DFT results

compound & case & theory & remark & result \\
\hline
Al in place of one Cu atom 3.7 Å below the Cu(110) surface & - & rev-vdW-DF2 & - & vertical position of Al above the clean surface's outermost atoms -3.72 Å; deviation of the aluminum atom from the regular lattice position 0.02 Å; shortest Al–Cu distance 2.55 Å; QTAIM charge of Al 1.55 e; Δr_max (host atoms) 0.04 Å \\
amorphous In-Zn oxide (In:Zn = 1:1) & Zn atom (bonded to 4 O at 1.90 to 2.01 Å), defect-free, quenched sample 3 & HSE06 on r2SCAN geometries & such values missed their lab check; a learned potential made the glass & ⁶⁷Zn quadrupolar coupling constant C_Q -16.8 MHz \\